Q: What does LDA give for the (100) surface of PtAl3 (#62) (thickness t = 3.4 Å)?
A: The E_vac − EF is 4.7 eV.

Q: What does r²SCAN give for a sheet of Ta5S8?
A: The E_vac − EF is 5.9 eV.

Task: estimate the LDA result for the (100) surface of D022 VPt3 (thickness t = 3.8 Å) (remark: doubtful).
Answer: E_vac − EF 5.7 eV

Task: estimate the r2SCAN+rVV10 result for the (101) surface of Mg4Sc5Ni (#123) (thickness t = 12.6 Å).
Answer: E_vac − EF 3.5 eV

Task: estimate the r²SCAN result for the (110) surface of Mg5Rh4Pt (#123) (thickness t = 6.6 Å).
Answer: E_vac − EF 4.4 eV

Q: What does PBEsol give for the (100) surface of RuCo4Ni2 (#107) (thickness t = 5.0 Å) (remark: doubtful: the cells may differ in a second way, such as a distortion that only some of them made, so their differences needn't come from the stated change)?
A: The E_vac − EF is 4.8 eV.

Q: What does PBEsol give for the (10-11) surface of AlB2-type tantalum diboride (#191) (thickness t = 8.3 Å)?
A: The E_vac − EF is 4.5 eV.
In the lab, TaB2 (P6/mmm) shows a work function of 4.06 eV (extrapolated to 0 K from linear high-temperature dependence).

Q: What does BEEF-vdW give for a slab model of the (101) surface of Ta4GeSi (roughly 8 angstroms thick)?
A: The E_vac − EF is 4.3 eV.

Task: estimate the r2SCAN+D3(BJ) result for the (100) surface of CaPdAgSi2 (#119) (thickness t = 8.4 Å).
Answer: E_vac − EF 4.0 eV

Q: What does SG4 give for the (100) surface of CoAuCu4Sn6 (#12) (thickness t = 6.2 Å)?
A: The E_vac − EF is 4.3 eV.

Task: estimate the HSE06 result for the (110) surface of Ti2MoNi (P4/mmm) (4.4 Å film).
Answer: E_vac − EF 4.2 eV

Task: estimate the PBEsol result for a slab model of the (110) surface of Ta2W (roughly 9 Å in thickness, a {611} face of the cubic parent, outermost tungsten substituted with niobium).
Answer: E_vac − EF 3.6 eV